DFT results

According to transition-state theory on HSE06-D3(BJ)//r²SCAN+rVV10, the reaction O-H* + Mo(PhEt)2 → O-Mo(PhEt)(PhEt·H)* (Mo(PhEt)2 = bis(ethylbenzene)molybdenum) at a full inhibitor layer of bis(dimethylamino)dimethylsilane (bound by SiMe2(NMe2)2 + H* → SiC4H12N* + C2H7N; 1.8 per nm²) on amorphous Al2O3 with 7.2 OH/nm² (surface cell area 1.11 nm², p = 10 Pa) (remark: not checked against measurements; a spectator ligand has slipped on or left its metal; an unconfirmed saddle; crowded by its periodic images; one patch of a glass that a learned potential made; the product can fall back, so it assumes a further step that takes 1 s; the slab has a lower form; with estimated vibrations) has a log10(r_net / s⁻¹) per site at 150 °C, competing reactions neglected of -32.7, a log10(r_net / s⁻¹) per site at 250 °C, competing reactions neglected of -29.5 and a log10(r_net / s⁻¹) per site at 350 °C, competing reactions neglected of -27.4.
According to transition-state theory on HSE06-D3(BJ)//r²SCAN+rVV10, the reaction N-H* + SiH3(NSi2H6) → N-SiH3* + disilazane on amorphous Si3N4 with 4.3 NH2 and 4.3 NH per nm² (1.16 nm² cell, gas at 10 Pa) (remark: r2SCAN+rVV10 missed its lab check on sticking probabilities; its edge-sharing tetrahedra may be unusually reactive; one patch of a glass that a learned potential made; the slab has a lower form; with estimated vibrations) has a log10(r_net / s⁻¹) per site at 150 °C, competing reactions neglected of -2.3, a log10(r_net / s⁻¹) per site at 250 °C, competing reactions neglected of -2.1, a log10(r_net / s⁻¹) per site at 350 °C, competing reactions neglected of -2.0 and a log10(r_net / s⁻¹) per site at 450 °C, competing reactions neglected of -1.9.
At the transition-state theory on ωB97M-V//r²SCAN+rVV10 level, the reaction O-H* + RuO4 → O-RuO3(OH)* on methylated amorphous SiO2 with 2.8 × 10¹⁴ Si-CH3/cm² and 1.4 × 10¹⁴ OH/cm² (SiOCH model) (surface cell area 1.45 nm², p = 10 Pa) (remark: r2SCAN+rVV10 missed its lab check on sticking probabilities; a lower, reacted state exists; its electronic state is in doubt; one patch of a glass that a learned potential made; the product can fall back, so it assumes a further step that takes 1 s; the slab may have a lower form; with estimated vibrations) shows a log10(r_net / s⁻¹) per site at 150 °C, competing reactions neglected of -22.7, a log10(r_net / s⁻¹) per site at 250 °C, competing reactions neglected of -20.8, a log10(r_net / s⁻¹) per site at 350 °C, competing reactions neglected of -19.5 and a log10(r_net / s⁻¹) per site at 450 °C, competing reactions neglected of -18.6.
At the transition-state theory on r²SCAN+rVV10 level, the reaction [C3H8N]* + HfCl4 → Cl* + [C3H8N]HfCl3* at a full inhibitor layer of trimethylamine (bound by NMe3 → C3H8N* + ½ H2; 3.4 per nm²) on W(110) (clean surface) (surface cell area 1.48 nm², p = 10 Pa) (remark: not checked against measurements; a product has no bond to the surface, and might desorb; includes a rearrangement of the surface; the product can fall back, so it assumes a further step that takes 1 s; the top may be a constrained point on the way into the layer; with estimated vibrations) shows a log10(r_net / s⁻¹) per site at 150 °C, competing reactions neglected of -7.5, a log10(r_net / s⁻¹) per site at 250 °C, competing reactions neglected of -8.8 and a log10(r_net / s⁻¹) per site at 350 °C, competing reactions neglected of -9.6.
At the transition-state theory on rev-vdW-DF2//r²SCAN+rVV10 level, the reaction [C2H3O2]* + RuCpEt(CO)2 → [C2H3O2]Ru(C5H5)Et(CO)* + CO (RuCpEt(CO)2 = dicarbonyl(cyclopentadienyl)(ethyl)ruthenium) at a full inhibitor layer of acetic acid (bound by AcOH → C2H3O2* + ½ H2; 7.6 per nm²), less one molecule per cell, on Ru(0001) (clean surface) (surface cell area 1.57 nm², p = 10 Pa) (remark: not checked against measurements; from a constrained structure, not a true saddle; the final products' energy is unknown; with estimated vibrations) shows a log10(r_net / s⁻¹) per site at 150 °C, competing reactions neglected of -33.0, a log10(r_net / s⁻¹) per site at 250 °C, competing reactions neglected of -27.3 and a log10(r_net / s⁻¹) per site at 350 °C, competing reactions neglected of -23.3.
According to transition-state theory on r²SCAN+rVV10, the reaction [C4H11O3P]* + Ru(tmm)(CO)3 → [C4H11O3P]Ru(tmm)(CO)2* + CO (Ru(tmm)(CO)3 = tricarbonyl(trimethylenemethane)ruthenium) at a full inhibitor layer of butylphosphonic acid (bound by BuPO3H2 + OH* → PC4H10O3* + H2O; 3.3 per nm²) on amorphous HfO2 with 6.7 OH per nm² (1.19 nm² cell, gas at 10 Pa) (remark: not checked against measurements; one patch of a glass that a learned potential made; with estimated vibrations) has a log10(r_net / s⁻¹) per site at 150 °C, competing reactions neglected of -21.9, a log10(r_net / s⁻¹) per site at 250 °C, competing reactions neglected of -17.8 and a log10(r_net / s⁻¹) per site at 350 °C, competing reactions neglected of -15.0.